Simulation summary

Within hybrid DFT (HSE06), tetragonal CuMgSr2 (P4mm, tetragonal) is found to have a computed bandgap of 0.0 eV.

tetragonal TiSc2Mg (P4/mmm, tetragonal) was studied in DFT (LDA), where its lowest zone-center optical phonon frequency (negative if imaginary) equals 147.0 1/cm.